| compound | symmetry | case | method | ΔH_f [eV per atom] |
|---|---|---|---|---|
| Ir₁₇TcMg₃₆ | P4/mmm | no spin | r2SCAN | -0.31 |